Calculated properties

Compound & Symmetry & System & Functional & Density of states within about 0.2 eV of the Fermi level [states/eV per atom] \\
\hline
orthorhombic As2BaInS4 & I222 & lattice parameters set to BaAu2InS4 values & r2SCAN+SOC & 0.249 \\